First-principles data

r²SCAN+rVV10 gives rhodium (111) surface, bare before adsorption, with 8.0 × 10¹⁴ N atoms/cm² adsorbed (periodic surface cell, 0.75 nm² in area) (remark: from a provisional projection; r2SCAN+rVV10's magnetism here may be an artefact) a mean N-Rh ICOHP (added N bonded to 3 Rh, in an hcp hollow) of -4.91 eV and a mean N-Rh bond order ICOBI (added N bonded to 3 Rh, in an hcp hollow) of 0.74.